Calculated properties

## TaNb$_{2}$Mo$_{2}$Si$_{10}$ in No. 69, neutral Si vacancy (VSi) (next to 2 Mo, 5 Si and 3 Ta), simulation box of 45 atoms
DFT-PBEsol results
average DOS within approximately ±0.4 eV of the Fermi level: 0.360 states/eV per atom